Calculated properties

- a-SiO2 with a surface OH coverage of 4.1 per nm², reaction O-H* + HfI4 → O-HfI3* + HI, 1.45 nm² cell, gas at 10 Pa: transition-state theory on optB88-vdW//r2SCAN+rVV10 (remark: not checked against measurements; one patch of a glass that a learned potential made; the slab has a lower form) Arrhenius activation energy for product desorption into the gas phase at 250 °C 0.29 eV, log10 of the desorption rate constant of the gaseous product in s⁻¹ at 250 °C 12.4
- amorphous Si3N4 surface with 4.3 NH2 nm⁻² and 4.3 NH nm⁻², reaction N-H* + ZrCl4 → N-ZrCl3* + HCl, 1.16 nm² cell, gas at 10 Pa: transition-state theory on rev-vdW-DF2//r2SCAN+rVV10 (remark: not checked against measurements; its edge-sharing tetrahedra may be unusually reactive; one patch of a glass that a learned potential made; the slab has a lower form; with estimated vibrations) Arrhenius activation energy for product desorption into the gas phase at 250 °C 0.36 eV, log10 of the desorption rate constant of the gaseous product in s⁻¹ at 250 °C 11.9
- a-HfO2 with a surface OH coverage of 6.7 per nm², reaction OH* + benzotriazole → C6H4N3* + H2O, 1.19 nm² cell, gas at 10 Pa: transition-state theory on HSE06-D3(BJ)//r2SCAN+rVV10 (remark: not checked against measurements; one patch of a glass that a learned potential made; other bonds change too) Arrhenius activation energy for product desorption into the gas phase at 250 °C 1.78 eV, log10 of the desorption rate constant of the gaseous product in s⁻¹ at 250 °C -0.3
- amorphous Al2O3 with 7.2 OH per nm², reaction [CH3O3S]* + MoCl5 → Cl* + [CH3O3S]MoCl4 at a full inhibitor layer of methanesulfonic acid (bound by MeSO3H + OH* → CH3SO3* + H2O; 3.6 per nm²), 1.11 nm² cell, gas at 10 Pa: transition-state theory on HSE06-D3(BJ)//r2SCAN+rVV10 (remark: not checked against measurements; in the adsorbed product the ligand only bridges to the surface; one patch of a glass that a learned potential made; the slab has a lower form; with estimated vibrations) Arrhenius activation energy for product desorption into the gas phase at 400 °C 1.55 eV, log10 of the desorption rate constant of the gaseous product in s⁻¹ at 400 °C 9.1